First-principles data

DFT (r2SCAN) gives LuCaPO in R-3m, #166 a min. optical phonon freq. at Γ (imag. as negative) of 63.61 1/cm, a ⟨ε_∞⟩ of 6.160, a polarization-averaged long-wavelength refractive index of 2.482 and an optical birefringence (extraordinary minus ordinary) of 0.029.
PET-OMat-S (machine-learned potential) gives BePb3STe3 in R3m, #160 a min. optical phonon freq. at Γ (imag. as negative) of 13.87 1/cm.
MACE-MPA-0 (machine-learned potential) gives MgY2ZrN4 in I-42m, #121 a min. optical phonon freq. at Γ (imag. as negative) of 154.0 1/cm.
GFN1-xTB (tight binding) predicts that laitakarite (Bi4Se3) (biaxially strained by +3% in the (0001) plane) has a min. optical phonon freq. at Γ (imag. as negative) of 21.79 1/cm.
DFT (r2SCAN) predicts that Ni2Ga2Al in P-3m1, #164 (biaxially strained by -1% in the (0001) plane) has a min. optical phonon freq. at Γ (imag. as negative) of 155.8 1/cm.
DFT (r2SCAN) gives MgZn5S4Se2 in P3m1, #156 (biaxially strained by -1% in the (0001) plane) a min. optical phonon freq. at Γ (imag. as negative) of 35.45 1/cm, a ⟨ε_∞⟩ of 5.387, a polarization-averaged long-wavelength refractive index of 2.321 and an optical birefringence (extraordinary minus ordinary) of 0.010.
DFT-PBEsol predicts that MgScTiCSn in Pmmm, #47 (uniaxial [010] strain of +1.5%) has a min. optical phonon freq. at Γ (imag. as negative) of 124.5 1/cm.
hybrid DFT (HSE06) predicts that CsRb3Tl2Ag2Te4 in Pm, #6 has a min. optical phonon freq. at Γ (imag. as negative) of 19.96 1/cm.